crystal & system & functional & remark & enthalpy minus the summed enthalpies of the isolated reactants, all at 298 K [kJ/mol] \\
\hline
post-reaction complex for the gas-phase ligand metathesis Nb(CH$_{3}$)$_{3}$Cl$_{2}$ + AlH$_{3}$ → NbH(CH$_{3}$)$_{3}$Cl + AlH$_{2}$Cl & multiplicity: singlet & PBE0-D3(BJ)//ωB97X-D3(BJ) & not checked against measurements & -126.9 \\
reactant complex of the gas-phase abstraction Ru(CH2CHCHCH2)(PhEt) + CH3 → Ru(cyclo[C(CHCH3)CHCHCHCHCH])(CH2CHCHCH2) + CH4 & doublet; PhEt: ethylbenzene & PBE0-D3(BJ)//ωB97X-D3(BJ) & not checked against measurements & -8.1 \\
reactant complex of the gas-phase reaction Hf(N(CH3)2)3Cp + HOSiH2OSiH2OH → Hf(OSiH2OSiH2OH)(N(CH3)2)2Cp + HN(CH3)2 & singlet; second reactant: a molecular model of a pair of neighbouring silanols; surface modeled: silica & ωB97M-V//ωB97X-D3(BJ) & not checked against measurements & -59.4 \\
reactant complex of the gas-phase protolysis Co(tmeda)Cl2 + N2H4 → Co(NH2NH)(tmeda)Cl + HCl & quartet; tmeda: tetramethylethylenediamine & PW6B95-D3(BJ)//ωB97X-D3(BJ) & not checked against measurements & -69.3 \\
pre-reactive complex for the silylation reaction MoBr$_{4}$ + Si$_{2}$H$_{6}$ → Mo(SiH$_{3}$)Br$_{3}$ + SiH$_{3}$Br in the gas phase & in the S = 1 spin state & ωB97M-V//ωB97X-D3(BJ) & not checked against measurements & -11.0 \\
pre-reaction complex of the gas-phase protolysis ScCl3 + (CH3)2NNH2 → Sc(CH3N(CH3)NH)Cl2 + HCl & spin singlet & PBE0-D3(BJ)//ωB97X-D3(BJ) & not checked against measurements & -177.7 \\
the reactant complex of the gas-phase insertion GeH4 + GeH2 → GeH3GeH3 & singlet & ωB97M-V//ωB97X-D3(BJ) & not checked against measurements & -31.9 \\
reactant-side complex (gas-phase insertion, TiF$_{4}$ + SiCl$_{2}$ → Ti(SiCl$_{2}$F)F$_{3}$) & multiplicity: singlet & PBE0-D3(BJ)//ωB97X-D3(BJ) & not checked against measurements & -35.5 \\
the reactant complex of the gas-phase abstraction Ni(tmeda)Cl2 + SiH3 → Ni(tmeda)Cl + SiH3Cl & doublet; tmeda: tetramethylethylenediamine & PW6B95-D3(BJ)//ωB97X-D3(BJ) & not checked against measurements & -120.3 \\
product complex of the gas-phase ligand exchange Pt(MeCp)(CH3)3 + AlH(CH3)2 → PtH(MeCp)(CH3)2 + Al(CH3)3 & multiplicity: singlet & ωB97M-V//ωB97X-D3(BJ) & not checked against measurements & -101.9 \\
entrance-channel complex of the gas-phase RhCl(CO)$_{2}$ + NH$_{3}$ → RhH(NH$_{2}$)Cl(CO)$_{2}$ oxidative addition & multiplicity: singlet & PBE0-D3(BJ)//ωB97X-D3(BJ) & not checked against measurements & -152.5 \\
post-reaction complex for the gas-phase ligand metathesis BCl$_{3}$ + Al(CH$_{3}$)$_{3}$ → BCl$_{2}$CH$_{3}$ + Al(CH$_{3}$)$_{2}$Cl & multiplicity: singlet & r2SCAN-D4//ωB97X-D3(BJ) & not checked against measurements & -156.2 \\
reaction intermediate of MoCl$_{5}$ + BH$_{3}$ → MoHCl$_{4}$ + BH$_{2}$Cl (ligand exchange, gas phase) & doublet, with both the old and the new bonds & PBE0-D3(BJ)//ωB97X-D3(BJ) & not checked against measurements & -96.9 \\
the reactant complex of the gas-phase ligand exchange ScCl3 + AlH(CH3)2 → ScHCl2 + Al(CH3)2Cl & singlet & PW6B95-D3(BJ)//ωB97X-D3(BJ) & not checked against measurements & -140.8 \\
reactant complex of the gas-phase reaction Hf(N(CH3)2)3Cp + Si(OH)(NH2)3 → Hf(OSi(NH2)3)(N(CH3)2)2Cp + HN(CH3)2 & singlet; second reactant: a molecular model of a silanol on nitride; surface modeled: silicon nitride & PW6B95-D3(BJ)//ωB97X-D3(BJ) & not checked against measurements & -39.5 \\
product complex of the gas-phase reaction CoCp(CO)2 + C6H5OH → Co(OC6H5)(CO)2 + CpH & singlet; second reactant: a molecular model of a phenolic hydroxyl; surface modeled: an oxidised carbon mask, or a resist & ωB97M-V//ωB97X-D3(BJ) & not checked against measurements & 106.1 \\